Simulation summary

crystal & system & method & remark & result \\
\hline
amorphous In-Ga oxide (In:Ga = 3:1) & O atom (bonded to 3 In; 3.38 Å from the defect) at an O vacancy holding one H (charge -1; as H on metal; the missing O was bonded to 2 In and 2 Ga; nearest metals Ga at 1.8 Å, In at 2.3 Å, In at 2.6 Å, Ga at 3.4 Å and Ga at 3.5 Å) & LAK on r2SCAN geometries & such values missed their lab check; a learned potential made the glass; the structure isn't a minimum in HSE06; it may ionize in a larger cell; metals trap two of the electrons, and in HSE06 such forms are almost never as stable as charge +1; includes a lasting rearrangement of the glass & quadrupole coupling C_Q of ¹⁷O 4.12 MHz \\
amorphous indium-zinc oxide (2:1 In:Zn) & O atom (bonded to 2 In and 2 Zn; 3.06 Å from the defect) at interstitial H (charge -1; as H on metal; nearest metals Zn at 1.6 Å, Zn at 2.2 Å, Zn at 2.7 Å, In at 2.8 Å and Zn at 3.0 Å) & HSE06 on r2SCAN geometries & such values missed their lab check; a learned potential made the glass; usually not the lowest form at this charge; includes a lasting rearrangement of the glass & quadrupole coupling C_Q of ¹⁷O 2.87 MHz \\
amorphous Ga-Zn oxide (Ga:Zn = 1:5) & O atom (bonded to 1 Ga and 3 Zn at 1.88 to 2.08 Å) (the higher in coupling of 2 such), defect-free, quenched sample 5 & DFT-r2SCAN & such values missed their lab check; a learned potential made the glass & quadrupole coupling C_Q of ¹⁷O 2.28 MHz; field-gradient asymmetry η 0.63 \\
amorphous multicomponent oxide with In, Ga and Zn cations in a mole ratio of 2:1:2 & O atom (bonded to 3 In and 1 Ga; 3.33 Å from the defect) at an O vacancy (charge 0; the missing O was bonded to 3 In and 1 Zn; nearest metals In at 1.7 Å, Zn at 1.8 Å, In at 2.1 Å, In at 2.6 Å and Zn at 3.5 Å) & LAK on r2SCAN geometries & such values missed their lab check; a learned potential made the glass & quadrupole coupling C_Q of ¹⁷O -4.34 MHz \\
amorphous In-Ga-Zn oxide (In:Ga:Zn = 3:2:1) & O atom (bonded to 1 In and 2 Ga; 3.09 Å from the defect) at interstitial H (charge +1; as a hydroxyl; nearest metals Ga at 2.4 Å, Zn at 2.7 Å, In at 2.7 Å, Ga at 2.8 Å and In at 3.2 Å) & LAK on r2SCAN geometries & such values missed their lab check; a learned potential made the glass & quadrupole coupling C_Q of ¹⁷O 5.03 MHz \\
amorphous indium-zinc oxide (5:1 In:Zn) & O atom (bonded to 3 In and 1 Zn at 2.00 to 2.22 Å), quenched sample no. 7, free of defects & HSE06 on r2SCAN geometries & such values missed their lab check; a learned potential made the glass & quadrupole coupling C_Q of ¹⁷O 1.54 MHz \\
a-Ga$_2$O$_3$ & O atom (bonded to 3 Ga; 2.63 Å from the defect) at an O vacancy (charge +2; the missing O was bonded to 3 Ga; nearest metals Ga at 2.1 Å, Ga at 2.1 Å, Ga at 2.2 Å, Ga at 3.1 Å and Ga at 3.1 Å) & LAK on r2SCAN geometries & such values missed their lab check; a learned potential made the glass & quadrupole coupling C_Q of ¹⁷O 6.44 MHz \\
amorphous multicomponent oxide with In, Ga and Zn cations in a mole ratio of 2:1:1 & O atom (bonded to 3 In and 1 Zn; 3.43 Å from the defect) at an O vacancy holding one H (charge +1; as H on metal; the missing O was bonded to 1 In and 2 Ga; nearest metals Ga at 1.7 Å, Ga at 2.2 Å, In at 2.3 Å, In at 3.0 Å and Zn at 3.4 Å) & LAK on r2SCAN geometries & such values missed their lab check; a learned potential made the glass & quadrupole coupling C_Q of ¹⁷O 2.01 MHz \\
amorphous multicomponent oxide with In, Ga and Zn cations in a mole ratio of 2:1:3 & O atom (bonded to 2 In and 1 Zn; 3.71 Å from the defect) at an O vacancy (charge +2; the missing O was bonded to 2 In and 1 Zn; nearest metals Zn at 2.3 Å, In at 2.3 Å, In at 2.8 Å, In at 3.1 Å and In at 3.2 Å) & LAK on r2SCAN geometries & such values missed their lab check; a learned potential made the glass & quadrupole coupling C_Q of ¹⁷O 3.55 MHz \\
amorphous In-Ga oxide (In:Ga = 1:2) & O atom (bonded to 3 Ga; 2.88 Å from the defect) at an O vacancy with one H 4.3 Å away (charge +1; as H on metal; the missing O was bonded to 1 In and 2 Ga; the metals nearest to the vacant site are Ga at 1.9 Å, In at 2.0 Å, Ga at 2.3 Å, In at 2.9 Å and Ga at 3.5 Å) & HSE06 on r2SCAN geometries & such values missed their lab check; a learned potential made the glass & quadrupole coupling C_Q of ¹⁷O 5.04 MHz \\
amorphous indium-zinc oxide (1:2 In:Zn) & O atom (bonded to 2 In and 1 Zn; 3.64 Å from the defect) at an O vacancy holding one H (charge +1; as H on metal; the missing O was bonded to 1 In and 3 Zn; nearest metals Zn at 1.9 Å, Zn at 2.0 Å, In at 2.3 Å, Zn at 2.6 Å and Zn at 3.4 Å) & DFT-r2SCAN & such values missed their lab check; a learned potential made the glass & quadrupole coupling C_Q of ¹⁷O 4.46 MHz; field-gradient asymmetry η 0.36 \\
amorphous InGaZnO4 (cooled at 270 K/ps) & O atom (bonded to 2 In and 1 Ga; 3.38 Å from the defect) at an O vacancy with one H 4.6 Å away (charge +1; as H on metal; the missing O was bonded to 1 In and 3 Zn; the metals nearest to the vacant site are Zn at 1.9 Å, Zn at 2.3 Å, In at 2.6 Å, Zn at 2.9 Å and Ga at 3.2 Å) & DFT-r2SCAN & such values missed their lab check; a learned potential made the glass; includes a lasting rearrangement of the glass & quadrupole coupling C_Q of ¹⁷O 2.25 MHz; field-gradient asymmetry η 0.73 \\
amorphous multicomponent oxide with In, Ga and Zn cations in a mole ratio of 3:1:2 & O atom (bonded to 3 In; to 4 In without the defect; 3.61 Å from the defect) at an O vacancy with one H 2.0 Å away (charge -1; as H on metal; the missing O was bonded to 3 In; the metals nearest to the vacant site are In at 1.7 Å, In at 1.7 Å, In at 2.2 Å, Ga at 3.6 Å and Ga at 3.6 Å) & DFT-r2SCAN & such values missed their lab check; a learned potential made the glass; metals trap two of the electrons, and in HSE06 such forms are almost never as stable as charge +1 & quadrupole coupling C_Q of ¹⁷O 3.22 MHz; field-gradient asymmetry η 0.83 \\
amorphous multicomponent oxide with In, Ga and Zn cations in a mole ratio of 4:1:1 & O atom (bonded to 3 In and 1 Zn; 3.99 Å from the defect) at interstitial H (charge -1; as a hydroxyl; nearest metals In at 2.4 Å, Ga at 2.5 Å, In at 2.5 Å, In at 2.6 Å and Zn at 2.7 Å) & HSE06 on r2SCAN geometries & such values missed their lab check; a learned potential made the glass; it may ionize in a larger cell; metals trap two of the electrons, and in HSE06 such forms are almost never as stable as charge +1; includes a lasting rearrangement of the glass & quadrupole coupling C_Q of ¹⁷O 1.55 MHz \\
amorphous In2O3 & O atom (bonded to 3 In; 2.44 Å from the defect) at an O vacancy (charge +2; the missing O was bonded to 3 In; nearest metals In at 2.1 Å, In at 2.2 Å, In at 2.4 Å, In at 2.8 Å and In at 3.3 Å) & LAK on r2SCAN geometries & such values missed their lab check; a learned potential made the glass & quadrupole coupling C_Q of ¹⁷O 5.30 MHz \\
amorphous multicomponent oxide with In, Ga and Zn cations in a mole ratio of 1:2:1 & O atom (bonded to 2 Ga and 2 Zn; 2.86 Å from the defect) at an O vacancy holding one H (charge -1; as H on metal; the missing O was bonded to 1 In and 2 Ga; nearest metals Ga at 1.9 Å, In at 2.0 Å, Ga at 2.5 Å, Zn at 2.7 Å and In at 3.1 Å) & LAK on r2SCAN geometries & such values missed their lab check; a learned potential made the glass; metals trap two of the electrons, and in HSE06 such forms are almost never as stable as charge +1; includes a lasting rearrangement of the glass & quadrupole coupling C_Q of ¹⁷O -1.41 MHz \\
amorphous gallium-zinc oxide (1:2 Ga:Zn) & O atom (bonded to 1 Ga and 2 Zn; 3.35 Å from the defect) at an O vacancy holding one H (charge +1; as H on metal; the missing O was bonded to 4 Zn; nearest metals Zn at 1.7 Å, Zn at 2.0 Å, Zn at 2.2 Å, Zn at 2.7 Å and Zn at 3.2 Å) & HSE06 on r2SCAN geometries & such values missed their lab check; a learned potential made the glass & quadrupole coupling C_Q of ¹⁷O 5.43 MHz \\
amorphous In-Ga oxide (In:Ga = 1:5) & O atom (bonded to 3 Ga; 3.27 Å from the defect) at an O vacancy holding one H (charge +1; as H on metal; the missing O was bonded to 1 In and 2 Ga; nearest metals Ga at 1.7 Å, Ga at 1.8 Å, In at 2.6 Å, Ga at 3.3 Å and In at 3.7 Å) & LAK on r2SCAN geometries & such values missed their lab check; a learned potential made the glass & quadrupole coupling C_Q of ¹⁷O 5.19 MHz \\
amorphous Ga-Zn oxide (Ga:Zn = 2:1) & O atom (bonded to 2 Ga and 1 Zn; 3.84 Å from the defect) at an O vacancy holding two H (charge +2; as one H on metal and a hydroxyl; the missing O was bonded to 2 Ga and 2 Zn; nearest metals Ga at 1.9 Å, Zn at 1.9 Å, Ga at 2.4 Å, Zn at 2.5 Å and Zn at 3.3 Å) & DFT-r2SCAN & such values missed their lab check; a learned potential made the glass; the sign means little, as η is near 1 & quadrupole coupling C_Q of ¹⁷O 4.69 MHz; field-gradient asymmetry η 0.90 \\
amorphous indium-gallium oxide (2:1 In:Ga) & O atom (bonded to 1 In and 2 Ga; 3.25 Å from the defect) at interstitial H (charge -1; as H on metal; nearest metals In at 1.8 Å, In at 2.0 Å, In at 3.0 Å, In at 3.4 Å and Ga at 3.5 Å) & DFT-r2SCAN & such values missed their lab check; a learned potential made the glass; usually not the lowest form at this charge; includes a lasting rearrangement of the glass & quadrupole coupling C_Q of ¹⁷O 5.05 MHz; field-gradient asymmetry η 0.09 \\
amorphous indium-gallium oxide (1:1 In:Ga) & O atom (bonded to 2 In and 1 Ga; 3.30 Å from the defect) at interstitial H (charge +1; as a hydroxyl; nearest metals Ga at 2.5 Å, In at 2.7 Å, In at 2.7 Å, Ga at 2.8 Å and In at 3.1 Å) & HSE06 on r2SCAN geometries & such values missed their lab check; a learned potential made the glass & quadrupole coupling C_Q of ¹⁷O 5.52 MHz \\
amorphous gallium-zinc oxide (5:1 Ga:Zn) & O atom (bonded to 3 Ga and 1 Zn; to 2 Ga and 1 Zn without the defect; 2.42 Å from the defect) at an O vacancy holding one H (charge -1; as H on metal; the missing O was bonded to 2 Ga and 1 Zn; nearest metals Ga at 1.6 Å, Ga at 1.6 Å, Zn at 2.3 Å, Ga at 2.9 Å and Ga at 3.1 Å) & HSE06 on r2SCAN geometries & such values missed their lab check; a learned potential made the glass; metals trap two of the electrons & quadrupole coupling C_Q of ¹⁷O 3.86 MHz \\
amorphous multicomponent oxide with In, Ga and Zn cations in a mole ratio of 1:1:2 & O atom (bonded to 2 In and 2 Zn; 3.78 Å from the defect) at interstitial H (charge -1; as a hydroxyl; nearest metals Zn at 2.5 Å, Zn at 2.5 Å, Zn at 2.7 Å, Ga at 2.8 Å and In at 3.1 Å) & LAK on r2SCAN geometries & such values missed their lab check; a learned potential made the glass; it may ionize in a larger cell; metals trap two of the electrons, and in HSE06 such forms are almost never as stable as charge +1; includes a lasting rearrangement of the glass & quadrupole coupling C_Q of ¹⁷O -1.87 MHz \\
amorphous multicomponent oxide with In, Ga and Zn cations in a mole ratio of 1:3:2 & O atom (bonded to 3 Ga; 3.49 Å from the defect) at interstitial H (charge +1; as a hydroxyl; nearest metals Ga at 2.3 Å, Zn at 2.4 Å, Zn at 2.4 Å, Ga at 2.7 Å and Zn at 2.7 Å) & LAK on r2SCAN geometries & such values missed their lab check; a learned potential made the glass & quadrupole coupling C_Q of ¹⁷O 5.33 MHz \\
amorphous multicomponent oxide with In, Ga and Zn cations in a mole ratio of 10:1:1 & O atom (bonded to 4 In; 3.68 Å from the defect) at an O vacancy (charge +2; the missing O was bonded to 4 In; nearest metals In at 2.1 Å, In at 2.4 Å, In at 2.4 Å, In at 2.7 Å and In at 3.6 Å) & DFT-r2SCAN & such values missed their lab check; a learned potential made the glass & quadrupole coupling C_Q of ¹⁷O 2.18 MHz; field-gradient asymmetry η 0.52 \\
amorphous indium-zinc oxide (1:1 In:Zn) & O atom (bonded to 1 In and 3 Zn; 3.26 Å from the defect) at an O vacancy (charge +2; the missing O was bonded to 4 In; nearest metals In at 2.2 Å, In at 2.3 Å, In at 2.4 Å, In at 2.8 Å and Zn at 3.2 Å) & LAK on r2SCAN geometries & such values missed their lab check; a learned potential made the glass; the sign means little, as η is near 1 & quadrupole coupling C_Q of ¹⁷O -2.01 MHz \\
amorphous multicomponent oxide with In, Ga and Zn cations in a mole ratio of 5:1:3 & O atom (bonded to 2 In, 1 Ga and 1 Zn; 3.97 Å from the defect) at an O vacancy holding two H (charge +2; as one H on metal and a hydroxyl; the missing O was bonded to 2 In, 1 Ga and 1 Zn; nearest metals In at 2.2 Å, Zn at 2.2 Å, In at 2.3 Å, Ga at 2.3 Å and In at 3.4 Å) & LAK on r2SCAN geometries & such values missed their lab check; a learned potential made the glass & quadrupole coupling C_Q of ¹⁷O 3.10 MHz \\
amorphous multicomponent oxide with In, Ga and Zn cations in a mole ratio of 1:3:6 & O atom (bonded to 1 In, 1 Ga and 2 Zn; 3.12 Å from the defect) at an O vacancy holding one H (charge +1; as H on metal; the missing O was bonded to 3 In and 1 Zn; nearest metals In at 2.2 Å, In at 2.5 Å, Zn at 2.5 Å, In at 2.5 Å and In at 3.0 Å) & LAK on r2SCAN geometries & such values missed their lab check; a learned potential made the glass & quadrupole coupling C_Q of ¹⁷O 1.88 MHz \\
amorphous In-Ga-Zn oxide (In:Ga:Zn = 1:4:1) & O atom (bonded to 2 Ga and 1 Zn at 1.82 to 1.87 Å), defect-free, quenched sample 5 & HSE06 on r2SCAN geometries & such values missed their lab check; a learned potential made the glass & quadrupole coupling C_Q of ¹⁷O 5.78 MHz \\
amorphous indium-zinc oxide (1:5 In:Zn) & O atom (bonded to 4 Zn; 3.28 Å from the defect) at an O vacancy holding one H (charge +1; as H on metal; the missing O was bonded to 1 In and 3 Zn; nearest metals In at 2.0 Å, Zn at 2.1 Å, Zn at 2.3 Å, Zn at 3.1 Å and Zn at 3.2 Å) & HSE06 on r2SCAN geometries & such values missed their lab check; a learned potential made the glass & quadrupole coupling C_Q of ¹⁷O 4.49 MHz \\
amorphous In-Ga-Zn oxide (In:Ga:Zn = 3:1:1) & O atom (bonded to 3 In and 1 Ga at 2.06 to 2.32 Å), defect-free, quenched sample 5 & DFT-r2SCAN & such values missed their lab check; a learned potential made the glass & quadrupole coupling C_Q of ¹⁷O -1.37 MHz; field-gradient asymmetry η 0.43 \\
amorphous multicomponent oxide with In, Ga and Zn cations in a mole ratio of 1:1:4 & O atom (bonded to 4 Zn at 1.96 to 2.13 Å), quenched sample no. 5, free of defects & HSE06 on r2SCAN geometries & such values missed their lab check; a learned potential made the glass & quadrupole coupling C_Q of ¹⁷O 3.45 MHz \\